formula; case; theory; remark; infrared intensity (per cell, field normal to the surface) [km/mol]
α-cristobalite SiO2(101) with a single-silanol density of 4.9 nm⁻²; "band of the C-C stretch of CH bonded to two C and Hf (the lower in wavenumber of 2 such; one mode per cell) at the reacting site after the step O-H* + Hf(MeCp)2Me(OMe) → O-Hf(MeCp)Me(OMe)* + MeCpH, 1.6 nm² surface cell"; rev-vdW-DF2; "not checked against measurements; the product may have lower forms"; 0.0